Simulation summary

| crystal | space group | theory | ∂Eg/∂p [meV/GPa] | calculated band gap volume deformation potential [eV] | calculated derivative of the smallest direct gap with respect to ln V [eV] | bulk modulus (K) [GPa] |
|---|---|---|---|---|---|---|
| triclinic C10H8ClN3O2 | P-1 | r²SCAN+rVV10 | -192 | 2.00 | 1.22 | 10.4 |
| orthorhombic GaNb2F11 | Ibam | r2SCAN meta-GGA | -664 | 9.88 | 9.61 | 14.9 |